{"compound": "Na₃BS₃", "space_group": "C2/c", "method": "the RPA on formation and cohesion (on r2SCAN's orbitals)", "formation energy by the RPA [eV per atom]": -1.18, "cohesive energy by the RPA [eV per atom]": 3.58}
{"compound": "Y3Ge7", "space_group": "Cmmm", "method": "DFT-r2SCAN", "energy of formation [eV per atom]": -0.53}
{"compound": "rock salt MgSe", "space_group": "Fm3̄m", "method": "DFT-r2SCAN", "volume [Å³ per atom]": 20.5}
{"compound": "Nd3Ni2Sn7", "space_group": "Cmmm", "method": "DFT-r2SCAN", "volume [Å³ per atom]": 24.0}
{"compound": "InCu₂BS₄", "space_group": "I4̄", "method": "DFT-r2SCAN", "bulk modulus [GPa]": 92}
{"compound": "LaZrTa3O11", "space_group": "P6322", "method": "DFT-r2SCAN", "net moment [μB per atom]": 0.00}
{"compound": "chalcopyrite-type CuPN₂", "method": "a photovoltaic cell's simulation (drift-diffusion, with HSE06's gap and AMSET on r2SCAN's bands)", "cell efficiency in sunlight [%]": 0.1, "fill factor in sunlight [%]": 73, "short-circuit current per watt in sunlight [mA/W]": 1, "open-circuit voltage in sunlight [V]": 2.20}
{"compound": "Co₃MnGe₂(101̄2) surface", "space_group": "P3̄m1", "method": "DFT-r2SCAN", "surface energy [J/m²]": 1.59}